First-principles data

compound & symmetry & system & functional & remark & result \\
\hline
SiH$_{3}$SiH/TiSi$_{2}$(021) adsorption system (C49 phase, Si outermost layer, axes ordered a < c < b) & - & - & rev-vdW-DF2 & - & shortest Si_ads–Si_surf distance 2.38 Å; shortest Si-Ti distance (adsorbate Si, surface Ti) 2.73 Å; shortest H-Ti distance (adsorbate H, surface Ti) 1.86 Å; maximum Si-H bond length within the adsorbate 1.67 Å; adsorbate Si–Si bond length 2.42 Å \\
gas-phase reaction Y(NCO)3 → Y(NCO)2 + NCO & - & - & a collision-limit estimate on CCSD(T)//PBE0-D3(BJ) & not checked against measurements & log10 of the upper limit to the high-pressure-limit rate constant (s⁻¹) at 200 °C -38.0; log10 of the upper limit to the high-pressure-limit rate constant (s⁻¹) at 300 °C -28.0; log10 of the upper limit to the high-pressure-limit rate constant (s⁻¹) at 400 °C -21.1 \\
low-density a-InGaZnO$_{4}$ (ρ = 5.53 g/cm³) & - & 96 O atoms, defect-free, melt-quenched sample 6 & HSE06 on r2SCAN geometries & such values missed their lab check; a learned potential made the glass & mean absolute ¹⁷O quadrupolar coupling constant C_Q over all sites 4.18 MHz; site-averaged magnitude of the ¹⁷O NMR quadrupolar coupling C_Q (56 sites with 3 metal atoms in the first coordination shell) 5.16 MHz; site-averaged magnitude of the ¹⁷O NMR quadrupolar coupling C_Q (39 sites with 4 metal atoms in the first coordination shell) 2.75 MHz \\
ferroelectric LiNbO$_{3}$ & R3c & ruthenium interstitial & DD-RSH-CAM & a lower state may be missing; the guest may have taken a host atom's site; this method missed its lab check on levels & ZPL position for hole capture by a center of charge +3 3.31 eV; d$_{FC}$ (hole capture, initial charge state +3) 1.09 eV; mean phonon energy of the q → q + 1 hole-capture transition with q = +3 72 meV; lower-bound estimate of the Huang–Rhys parameter S for hole trapping in charge state +3 15.1; classical NMP hole-capture barrier (initial charge state +3) 1.14 eV; vertical emission energy for radiative hole capture by the +3 state 2.23 eV \\
splitting of SiH$_{2}$CH$_{3}$* into co-products CH$_{3}$* and SiH$_{2}$* on the (111) face of copper & - & - & optB88-vdW//rev-vdW-DF2 & the same calculation in rev-vdW-DF2 missed its lab check & activation barrier relative to the adsorbed reactant 1.35 eV \\
amorphous SiO$_{2}$ with 4.1 OH/nm² & - & reaction C6H15OSi* + H* → C6H16OSi at a full inhibitor layer of butyl(dimethylamino)dimethylsilane (bound by SiMe2(nBu)(NMe2) + H* → SiC6H15* + C2H7N; 2.1 per nm²), 1.45 nm² of surface per supercell & transition-state theory on ωB97M-V//r2SCAN+rVV10 & r2SCAN+rVV10 missed its lab check on layers' densities and losses; a higher saddle may lie on the way; an unconfirmed saddle; one patch of a glass that a learned potential made; the saddle covers only part of the step; the slab has a lower form; with estimated vibrations & log10(r$_{net}$ / s⁻¹) per site at 150 °C, competing reactions neglected -15.8; log10(r$_{net}$ / s⁻¹) per site at 250 °C, competing reactions neglected -9.0; log10(r$_{net}$ / s⁻¹) per site at 350 °C, competing reactions neglected -4.5; log10(r$_{net}$ / s⁻¹) per site at 450 °C, competing reactions neglected -1.4 \\
lanthanum substituted on the hafnium site at the 180° domain wall on (100) in ferroelectric Pca2_1 Hf$_{0.5}$Zr$_{0.5}$O$_{2}$ & - & with the tetragonal pattern reversed and the polar layers in register, cations ordered in planes that alternate along c, charge -1, defect at (0, 0, 0) of the non-polar parent's cell, one defect per 51 Å² of wall & HSE06 on r2SCAN+rVV10 geometries & not checked against measurements; the wall slides freely from some places; uncorrected for its images' field, which can attract the wall & defect–domain-wall binding energy (positive = attractive) 0.378 eV \\
HCHO on the methylcyclopentadienyl-modified Ir(111) slab (initial MeCp surface density 1.9 per nm²) & - & slab area 1.61 × 10⁻¹⁴ cm² per cell & r2SCAN+rVV10//rev-vdW-DF2 & the same calculation in rev-vdW-DF2 missed its lab check on clean surfaces; an adsorbed state may be short-lived; the clean surface's cell may differ in width & change in E$_{ads}$ with respect to the pristine surface (positive = less strongly bound) 0.11 eV \\